[r2SCAN] tetragonal Pd4MgSr2Si3 [P-4m2, No. 115]: plasma frequency = 4.41 eV, root mean square (RMS) electron velocity on the Fermi surface = 5.17 ×10⁵ m/s, resistivity–mean free path product (ρλ) = 14.1 ×10⁻¹⁶ Ω m², lowest Drude plasma frequency = 3.58 eV, ωp,max = 4.78 eV, resistivity × MFP along the best axis = 11.7 ×10⁻¹⁶ Ω m²
[r2SCAN] trigonal Ag2PF8 [P-3m1, No. 164]: plasma frequency = 1.82 eV, root mean square (RMS) electron velocity on the Fermi surface = 4.73 ×10⁵ m/s, resistivity–mean free path product (ρλ) = 70.3 ×10⁻¹⁶ Ω m², lowest Drude plasma frequency = 0.14 eV, ωp,max = 3.14 eV, resistivity × MFP along the best axis = 23.5 ×10⁻¹⁶ Ω m²